PBEsol predicts that the band of the symmetric N-H stretch of hydrogen-bonded NH2 bonded to Si (one mode per cell) at the reacting site after the step N-H* + SiMe3(NMe2) → N-SiMe3* + HNMe2 on Si₃N₄ (amorphous, surface NH₂: 4.3 nm⁻², surface NH: 4.3 nm⁻²) (1.2 nm² surface cell) (remark: not checked against measurements; one small patch, and a learned potential made the glass; the product may have lower forms; rough, from few k-points) has an infrared intensity (per cell, summed over both in-plane directions) of 690 km/mol. PBEsol predicts that the band of the antisymmetric Si-O stretch of O bonded to C and Si (mixed with the skeletal bend at Si bonded to C and three O; 2 modes per cell) at the reacting site after the step O-H* + Si(nPr)(OMe)3 → O-Si(nPr)(OMe)2* + MeOH on α-cristobalite SiO₂(101) surface with 4.9 single silanol groups per nm² (1.6 nm² surface cell) (remark: not checked against measurements; the product may have lower forms; rough, from few k-points) has an infrared intensity (per cell, summed over both in-plane directions) of 240 km/mol. r2SCAN+rVV10 gives the band of the bend of CH bonded to two C (mixed with the C-O stretch of O bonded to C and Ir; the higher in wavenumber of 2 such; 2 modes per cell) at the reacting site after the step Si-H* + Ir(acac)3 → Si-Ir(acac)2* + Hacac on H-saturated Si(100)-2×1 (two H per dimer, one on each Si) (1.2 nm² surface cell) (remark: not checked against measurements; the product may have lower forms) an infrared intensity (per cell, field normal to the surface) of 0.2 km/mol. PBEsol predicts that the band of the skeletal bend at W bonded to five F and three Ru (mixed with the Ru-F stretch of F bonded to Ru and W; the higher in wavenumber of 2 such; one mode per cell) at the reacting site after the step WF6 → WF5* + F* on bare Ru(0001) (1.0 nm² cell) (remark: not checked against measurements; the product may have lower forms) has an infrared intensity (per cell, field normal to the surface) of 0.1 km/mol. r2SCAN+rVV10 gives the band of the bend of OH bonded to Ga and In (the higher in wavenumber of 2 such; one mode per cell) at the reacting site before the step O-ZrCl3* + H2O → O-ZrCl2(OH)* + HCl (earlier: ZrCl4 binds at O-H and loses Cl as HCl) on amorphous InGaZnO₄ slab bearing 6.9 OH per square nanometer of surface (1.2 nm² surface cell) (remark: not checked against measurements; one small patch, and a learned potential made the glass; other bonds also changed, which the equation doesn't show) an infrared intensity (per cell, field normal to the surface) of 7.9 km/mol.